Computed values

Task: estimate the r²SCAN result for the (131) CuMg$_5$O$_6$ surface (space group No. 12) (CuMg$_5$O$_6$-terminated, with CuMg$_5$O$_6$ beneath, from the bulk band edges).
Answer: E$_{vac}$ − E$_{CBM}$ 3.05 eV